DFT results

L10 NiFe (P4/mmm, no. 123), -1.5% uniaxial strain along [100]
functional: DFT-PBEsol
wavenumber of the lowest-lying optical phonon at the Brillouin zone centre (negative if imaginary): 212.9 cm⁻¹